BEEF-vdW predicts that TiMo₃Ge₈ (space group Pm, no. 6) (remark: doubtful: it includes the strain energy of another functional's geometry) has an excess enthalpy over a mechanical mixture of Pnma TiGe₂ and Pnma MoGe₂ of 26.32 meV atom⁻¹.